Crystal  System  Functional  Remark  Initial-state contribution to the Zr 3d core-level shift relative to substitutional Zr on the Hf site in charge state 0 [eV]
monoclinic HfO2  pair made of zirconium incorporated on the hafnium sublattice and tin incorporated on the hafnium sublattice (Zr_Hf–Sn_Hf), charge -2, atom: Zr with 7 O at 1.98 to 2.28 Å, part of the defect  r2SCAN ΔSCF  such values missed their lab check, which had only other elements  -0.58